Compound & Symmetry & System & Functional & Remark & Result \\
\hline
HfTi$_2$VO$_8$ & #65 & neutral oxygen monovacancy (next to 1 Hf, 1 Ti and 1 V), 24 atoms/cell & r2SCAN meta-GGA & - & net spin moment of the cell 4.001 μB; largest spin moment on one atom 1.633 μB \\
ScTaGa$_2$Si$_2$ & #5 & - & PET-OMAD-S (machine-learned potential) & - & volume 16 Å³/atom \\
O3-type NaCrS2 & R-3m & (11-20) surface, 7.1 Å film & r2SCAN meta-GGA & - & surface energy 0.9 J/m2 \\
Pt2GeSi & - & (100) film, about 7 Å thick ({110} on the underlying tetragonal axes), with Sn for the outermost Ge & DFT (PBEsol) & - & mean distance to the nearest neighbour 2.466 Å; height between the outermost atoms 6.264 Å; distance from a replaced site to the nearest atom of the rest of the film 2.567 Å \\
(110)-oriented MnFe$_2$Ni surface & #123 & t$_{film}$ = 3.4 Å & DFT-LDA & - & net moment 2.2 μB/atom \\
GaAl$_2$As$_2$Sb & #156 & neutral gallium on the aluminum site (next to 1 As and 3 Sb), 24-atom supercell, referenced to the pure elements & DFT-LDA & - & defect formation energy 0.1 eV \\
Cd$_4$Mg$_2$Zn$_2$Se$_3$Te$_5$ & #6 & - & GLLB-SC & - & theoretical band gap 1.5 eV \\
In$_6$As$_5$Sb & #6 & neutral indium monovacancy (site 3 of 6), 24-atom supercell, referenced to the pure elements & DFT (PBE) & doubtful & defect formation energy 3.1 eV \\
Cd$_3$S$_2$Se & #119 & - & DFT (PBE) & - & theoretical band gap 0.8 eV \\
antifluorite Mg2Ge & Fm-3m & (111) surface, 7.4 Å film & PW91 & - & electron affinity 2.7 eV \\
inverse spinel cadmium orthostannate & #74 & antimony substitutional on cadmium (4-fold site), 1/8 substitution & DFT (PBE) & - & theoretical widest gap near the Fermi level 0.620 eV; theoretical gap between filled and empty levels 0.000 eV \\
InGaAl2O6 & R3 & neutral Al vacancy (site 2 of 2), 40-atom cell, from the pure elements & MACE-MPA-0+D3(BJ) (machine-learned potential) & - & defect formation energy 12.1 eV \\
rock-salt YSe & Fm-3m & Te substituting for Se, 1 in 16 & r2SCAN meta-GGA & - & density of states within about 0.4 eV of the Fermi level 0.500 states/eV per atom \\
InGa$_2$AsP$_2$ & #9 & - & DFT (PBEsol) & - & volume 23 Å³/atom \\
MnSnGe & #129 & - & DFT-LDA & not the ground state & net moment 0.9 μB/atom \\
(11$\bar{2}$0)-oriented MnSiSb$_2$ surface & #156 & t$_{film}$ = 4.0 Å & DFT-LDA & - & largest spin moment on one atom 4.700 μB \\